{"formula": "LuBiO4", "sg": "I41/a", "xc": "DFT (PBEsol)", "remark": "doubtful", "mean electronic relative permittivity": 7.806, "long-wavelength refractive index (mean over directions)": 2.794}